Crystal	Symmetry	Theory	Remark	Electron band mass [m₀]
CrCa2SbO6	C2/m	r2SCAN meta-GGA	-	1.04
TlHg2AgSe2S2	Cm	HISS	-	0.07
Fe3Ti2P2	R3m	PBEsol+U	-	0.68
SrPbHf2S2O4	Cm	DFT (PBEsol)	-	0.61
SnThK2S4	P2/m	MGGAC	-	0.96
PbCaTe2	R-3m	DFT (PBEsol)	-	0.18
NbTlBa2O6	Fm-3m	r2SCAN meta-GGA	-	0.33
Bi2STeCl2	P3m1	r²SCAN+D3(BJ)-ATM	-	0.55
RhAlF6	R-3	MVS	doubtful	4.88
MgLi2SnSe4	I-4	r2SCAN meta-GGA	-	0.35
PbCa3F8	Pm-3m	optPBE-vdW	-	1.13
TiSi4C5	I-4	GFN1-xTB (tight binding)	doubtful	7.70
Mg4GeTe3S2	Cm	r2SCAN meta-GGA	-	0.37
NaSrBi	F-43m	r2SCAN meta-GGA	-	0.15
Sn3O2I2	C2/m	r2SCAN meta-GGA	-	0.33
Al2CdO4	P-42m	r2SCAN meta-GGA	-	0.37